1. hexagonal BN, Mg-on-B substitution complexed with a Si-on-B substitution, at the measured lattice, charge 0: r2SCAN (remark: such values missed their lab check) initial-state N 1s BE shift vs. pristine bulk (one atom, 3.5 Å from defect center) 0.90 eV